DFT results

## ordered In0.2Al0.8As0.8Sb0.2 (R3m), (11-20) surface plane, 4.1 Å film
HISS results
calculated smallest direct gap: 2.780 eV

## SnH2F2 (P21), sheet, 1 layer
HSE06+D3(BJ) results
calculated smallest direct gap: 5.804 eV

## InAl2As3 (Cmc21), (100) surface, 12.3 Å film
PBEsol results
calculated smallest direct gap: 1.603 eV

## TlI3 (Pnma), (001) surface plane, 9.6 Å film
HSE12 results
calculated smallest direct gap: 3.048 eV

## ZrSi2O6 (C2/c), (001) surface plane, 10.2 Å film
N12-SX results
calculated smallest direct gap: 5.533 eV

## In2GeTe (I-42d)
HISS results
calculated smallest direct gap: 0.656 eV
hole conductivity effective mass (directional harmonic mean): 0.093 m_0

## ScSeCl (Pmmn), 2D form, 3 layers
EV93 results
calculated smallest direct gap: 1.746 eV

## tetragonal CsTcO4, (100) surface plane, 9.0 Å film
AM05 results
calculated smallest direct gap: 3.203 eV

## BaPb2F5I (P4/nmm), (100) surface plane, 6.0 Å film
HSE06 results
calculated smallest direct gap: 4.496 eV

## K2LiInAs2 (Cmce)
HSE12s results
calculated smallest direct gap: 1.379 eV

## LiSnBr3 (Cmc2_1), 2D form, 2 layers
HSE12 results
calculated smallest direct gap: 3.915 eV

## Cd2HgSeTe2 (Cmc21), (010) surface, 11.7 Å film
TM results
calculated smallest direct gap: 1.105 eV

## IrSiTe (P2_1/c)
HSE06 results
calculated smallest direct gap: 1.783 eV

## HgS (Pmn21), (100) surface, 15.3 Å film
HSEsol results
calculated smallest direct gap: 1.625 eV
measured: bulk HgS (P3121): band gap 2.0 eV (red form)

## ordered Mg0.25Cd0.75Se0.75Te0.25 (P3m1), (11-20) surface plane, 10.9 Å film
HISS results
calculated smallest direct gap: 2.464 eV

## Ba2Se3 (Cmc2_1)
HSE06 results
calculated smallest direct gap: 1.808 eV

## SrSbAsO6 (P312)
SCAN+rVV10 results
calculated smallest direct gap: 4.011 eV

## MgGaAs (C2)
HSE12 results
remark: doubtful
calculated smallest direct gap: 0.932 eV

## WMo2SSe5 (Cm), 2D form, 1 layer
HSE06+D3 results
calculated smallest direct gap: 2.084 eV

## SrGaAlSe4 (P4/nbm), (100) surface plane, 15.3 Å film
LDA results
calculated smallest direct gap: 1.995 eV

## AuGaSe2 (P4_2/m)
HSEsol results
calculated smallest direct gap: 3.759 eV

## KScSe2, slab model of the (11-20) surface, about 14 Å thick (on the ordered crystal's own axes)
HSE06 results
calculated smallest direct gap: 2.411 eV

## SrZnCl4 (I4_1/a), (001) surface plane, 3.6 Å film
SG4 results
calculated smallest direct gap: 4.738 eV

## ordered Cd0.8Hg0.2S0.6Te0.4 (Cm), (010) surface plane, 8.6 Å film
HSE06 results
calculated smallest direct gap: 2.195 eV

## ordered KPbAs0.5Sb0.5 (P3m1), (11-20) surface plane, 6.6 Å film
HISS results
calculated smallest direct gap: 0.817 eV

## RbSbTe2 (R3m)
GW (G0W0@PBEsol) results
calculated smallest direct gap: 1.648 eV

## Ca2CdBi2 (Cmc2_1), (100) surface plane, 9.5 Å film
HSE06 results
calculated smallest direct gap: 0.544 eV

## K2NaNbSe4 (I-42m)
r2SCAN results
calculated smallest direct gap: 1.844 eV

## scheelite-type BaWO4 (I41/a), (001) surface, 9.4 Å film
HSE06@PBE results
calculated smallest direct gap: 6.335 eV

## La2NSeF (C2/m), (110) surface plane, 7.6 Å film
LDA results
remark: doubtful: the cells may differ in a second way, such as a distortion that only some of them made, so their differences needn't come from the stated change
calculated smallest direct gap: 1.930 eV

## CdZn4SSe4 (I-4m2), (100) surface, 8.0 Å film
HSE06 results
calculated smallest direct gap: 2.617 eV

## HfZr2SiC4 (P3m1)
LAK results
calculated smallest direct gap: 1.362 eV